crystal; symmetry; system; theory; remark; N 1s BE shift vs. pristine crystal [eV]
wurtzite GaN; P63mc; F on N's site next to Zn on Ga's site, charge -1, atom: N with 3 Ga at 1.89 to 1.92 Å and 1 Zn at 1.99 Å, 2.0 Å from the defect; PBEsol ΔSCF on r2SCAN geometries; such values missed their lab check; -0.86